DFT results

DFT (r2SCAN) gives Se at a substitutional site in diamond (carbon) (total magnetic moment 1 μB for q = -1 and 0 μB for q = -2, metastable configuration at q = -1) (remark: such values missed their lab check) a full width at half maximum of the emission band at 0 K for hole capture at charge -2 of 0.22 eV.
DFT (r2SCAN) predicts that a Re-on-Mg substitution in periclase (magnesium oxide) (spin magnetic moments of 2 and 3 μB in charge states +3 and +2, respectively) (remark: such values missed their lab check) has an emission FWHM at 0 K for electron capture in charge state +3 of 0.73 eV.
DD-r2SCAN predicts that a defect pair of an O-on-N substitution and a B-on-Si substitution in β-silicon nitride (on N bonded to 3 Si at 1.74 Å on average, magnetization 1 μB per cell at charge -1 and 0 μB per cell at charge -2, not the lowest-energy form at charge -2) (remark: one charge is never the lowest (negative U); the pair isn't bound at some charges; such values missed their lab check) has a full width at half maximum of the emission band at 0 K for hole capture at charge -2 of 0.86 eV.
hybrid DFT (HSE06) predicts that a N-on-O substitution in A-lanthanum oxide (spin magnetic moments of 1 and 0 μB in charge states 0 and -1, respectively) (remark: the host also self-traps holes; such values missed their lab check) has a full width at half maximum of the emission band at 0 K for hole capture at charge -1 of 0.42 eV.
HISS gives an Au-on-Ga substitution in cubic gallium arsenide (spin magnetic moments of 3 and 2 μB in charge states +1 and 0, respectively) (remark: the spin is unsure; such values missed their lab check) an emission FWHM at 0 K for electron capture in charge state +1 of 0.11 eV.
DFT (r2SCAN) gives a defect pair of a F interstitial and a Si vacancy in 4H-silicon carbide (at the k site of Si, total magnetic moment 2 μ_B for q = -1 and 1 μ_B for q = -2) (remark: the spin is unsure; such values missed their lab check) a full width at half maximum of the emission band at 0 K for hole capture at charge -2 of 0.34 eV.
HISS gives S on O's site next to interstitial H in monoclinic HfO2 (P21/c) (on the O site with 3 Hf neighbours at a mean 2.08 Å, net spin 0 μB at charge +3 and 1 μB at charge +2) (remark: it has rearranged away from the named sites; a lower electronic state was found; one charge is never the lowest (negative U); such values missed their lab check) an emission FWHM at 0 K for electron capture in charge state +3 of 0.61 eV.
hybrid DFT (HSE06) gives a defect pair of the N self-interstitial and a H interstitial in wurtzite gallium nitride (P63mc) (spin magnetic moments of 0 and 1 μB in charge states +2 and +1, respectively) (remark: the pair isn't bound at some charges; such values missed their lab check) an emission FWHM at 0 K for electron capture in charge state +2 of 0.51 eV.